Calculated properties

revTPSS predicts that Cu3MgO6H6Cl2 in P-3m1, No. 164 has a net moment of 0.17 μB per atom.
In experiments on CdSnAs2 (I-42d), the Young's modulus is 75.3 GPa. DFT (PBEsol) gives chalcopyrite cadmium tin arsenide an isotropic shear modulus of 24.2 GPa, an isotropic Young's modulus of 63.2 GPa, an isotropic Poisson's ratio of 0.307, an elastic constant C11 of 75.6 GPa, an elastic constant C12 of 44.3 GPa and an elastic constant C13 of 44.4 GPa.